Calculated properties

Calculations on cubic rubidium triiodoplumbate (lattice fixed to that of CsPbI₃) with WC yield an orientationally averaged effective hole mass (harmonic average) of 0.135 m₀.

Calculations on Li₂TaSbN₄ [No. 12] with DFT-LDA (remark: doubtful) yield an orientationally averaged effective hole mass (harmonic average) of 1.280 m₀.

With GGA-PBEsol, we obtain for Al₆As₂PSb₃ [No. 8] an orientationally averaged effective hole mass (harmonic average) of 0.205 m₀.

With GFN1-xTB (tight binding), we obtain for HfSi₂N₄ [No. 74] (lattice fixed to that of GeSi₂N₄) an orientationally averaged effective hole mass (harmonic average) of 0.776 m₀.

Calculations on Zr₂TiGeO₈ [No. 8] (ε_biax = +1% in the (100) plane) with GGA-PBEsol (remark: doubtful) yield an orientationally averaged effective hole mass (harmonic average) of 7.545 m₀.

With GGA-PBEsol, we obtain for NaCuCl₂ [No. 166] (lattice fixed to that of NaCuBr₂) (remark: doubtful) an orientationally averaged effective hole mass (harmonic average) of 2.534 m₀.

Calculations on α-disodium carbonate (ε_biax = +3% in the (0001) plane) with r²SCAN (remark: doubtful) yield an orientationally averaged effective hole mass (harmonic average) of 2.296 m₀.

With RPBE, we obtain for BaMgF2Br2 [Cm] (on the lattice of BaMgF2Cl2) (remark: doubtful) an orientationally averaged effective hole mass (harmonic average) of 1.108 m₀.